Calculations on Cr2CAs (P6_3/mmc) with r²SCAN yield an Im ε_inter at ħω = 0.5 eV of 31, an Im ε_inter at ħω = 0.75 eV of 37, an Im ε_inter at ħω = 1 eV of 25, an Im ε_inter at ħω = 1.25 eV of 24, an Im ε_inter at ħω = 1.5 eV of 23 and an Im ε_inter at ħω = 2 eV of 26. Calculations on Pt3Ir3Zr10 (P-62m) with r²SCAN yield a formation energy from the elements of -0.86 eV per atom. Calculations on MgCa4F10 (I4/m) with r²SCAN yield a modulus of the magnesium nuclear quadrupole coupling e²Qq/h of 0.027 MHz and a highest NQR transition frequency for Mg of 0.008 MHz. Calculations on Ir3Ca2As4 (Fmmm) with r²SCAN yield a partial DOS of Ca 3d states at EF per eV and Ca atom of 0.28, a partial DOS of Ir 5d states at EF per eV and Ir atom of 0.69, a partial DOS of As 4s states at EF per eV and As atom of 0.029 and a partial DOS of As 4p states at EF per eV and As atom of 0.47. Calculations on Ir3Ho5 (P4/ncc) with r²SCAN yield an electronic DOS at the Fermi energy of 0.58 per eV per atom. With r2SCAN+rVV10, we obtain for C8H26Br6O4S4Te (P-1) an occupation n_5s per Te atom of 2.0, an occupied Te 5s band centre relative to the VBM of -10.65 eV, an occupation n_5p per Te atom of 2.4, an occupied Te 5p band centre relative to the VBM of -4.08 eV, an occupation n_3p per S atom of 2.7 and an occupied S 3p band centre relative to the VBM of -4.74 eV. With r2SCAN+rVV10, we obtain for BiSnLa4Se2 (P2/m) an Im ε_inter at ħω = 0.5 eV of 2.1, an Im ε_inter at ħω = 0.75 eV of 3.7, an Im ε_inter at ħω = 1 eV of 7.4, an Im ε_inter at ħω = 1.25 eV of 9.3, an Im ε_inter at ħω = 1.5 eV of 9.0 and an Im ε_inter at ħω = 2 eV of 8.2. Calculations on C11H7ClFN3O (P-1) with r2SCAN+rVV10 yield an E(VB) − E(VB−1) of 0.14 eV.